Calculated properties

When La2CoNiCu2Si4 [P4mm] is calculated with DFT (LDA) (remark: doubtful), the N(E) within ~0.2 eV of E_F is 0.534 states/eV per atom.
We ran r²SCAN+rVV10 on scandium palladium germanide (Sc2Pd2Ge3) [Cmcm] (remark: doubtful: it includes the strain energy of another functional's geometry) and found that its formation energy from the elements is -0.80 eV atom⁻¹.
We ran DFT-r2SCAN on BeHg3STe3 [R3m] and found that its volume per atom is 29.8 Å³/atom.
We ran vdW-DF-cx on the Ag-Zn compound AgZn5 [Cmmm] (biaxially strained by +1.2% in the (001) plane) and found that its N(E) within ~0.2 eV of E_F is 0.281 states/eV per atom.